Computed values

- InGaZnO4 quenched into the amorphous state at 3 K ps⁻¹, H atom (of a hydroxyl; nearest O at 0.988 and 1.82 Å; its O has Zn at 2.11 Å (which has 5 O), In at 2.24 Å (6 O), Zn at 2.48 Å (5 O)) at interstitial H (charge -1; as a hydroxyl; nearest metals In at 2.5 Å, In at 2.5 Å, In at 2.7 Å, Zn at 2.8 Å and Zn at 2.8 Å): LAK on r²SCAN geometries (remark: such values missed their lab check, which had only other elements; a learned potential made the glass; it may ionize in a larger cell; metals trap two of the electrons, and in HSE06 such forms are almost never as stable as charge +1; includes a lasting rearrangement of the glass) ²H quadrupolar coupling constant (C_Q) 0.217 MHz, EFG asymmetry parameter η 0.07